HSE gives a titanium–scandium defect pair (Ti<sub>Al</sub>–Sc<sub>Al</sub>) in 2H-AlN (ground-state configuration in each charge state) (remark: not checked against measurements) a relaxation volume (charge state -1, electron reservoir at the VBM) of 13.4 Å3, an Ω<sub>rel</sub> for q = -1 with E<sub>F</sub> at the conduction-band minimum of 6.4 Å3, a biaxial strain coefficient of the formation energy ((001) plane, tensile strain positive) in charge state -1, Fermi energy at the valence-band maximum of -509 meV/%, a lowest slope of formation energy vs. tensile strain among defect orientations, uniaxial stress along [100], charge -1, Fermi level at the valence band maximum of -182 meV/% and a max ∂E<sub>form</sub>/∂ε for [100] uniaxial stress, tension positive, maximum taken over orientations, charge state q = -1, ε<sub>F</sub> = VBM of -178 meV/%.
DD-r2SCAN predicts that a vacancy–titanium defect pair (V<sub>O</sub>–Ti<sub>Hf</sub>) in monoclinic HfO<sub>2</sub> (ground-state configuration in each charge state) (remark: not checked against measurements) has a relaxation volume (charge state +1, electron reservoir at the VBM) of -3.5 Å3 and an Ω<sub>rel</sub> for q = +1 with E<sub>F</sub> at the conduction-band minimum of -2.3 Å3.
r²SCAN gives the tellurium–vacancy pair (V<sub>Si</sub>–Te<sub>Si</sub>) in diamond cubic Si (Fd-3m) (ground-state configuration in each charge state) (remark: the spin is unsure) an Ω<sub>rel</sub> at q = 0 of -2.9 Å3, a biaxial strain coefficient of the formation energy, (001) plane, tensile strain positive, charge state q = 0 of 22 meV/%, a lowest slope of formation energy vs. tensile strain among defect orientations, uniaxial stress along [110], charge 0 of -9 meV/% and a maximum ∂E<sub>form</sub>/∂ε over orientations, uniaxial tension along [110] with lateral relaxation, charge state 0 of 30 meV/%.
HSE predicts that S on As's site next to a vacancy of As in zinc-blende GaAs (F-43m) (in the lowest form on its migration path) (remark: a rival form or path lies close; the same calculation in r2SCAN missed its lab check) has a relaxation volume (charge state -2, electron reservoir at the VBM) of -9.9 Å3 and an Ω<sub>rel</sub> for q = -2 with E<sub>F</sub> at the conduction-band minimum of -47.4 Å3.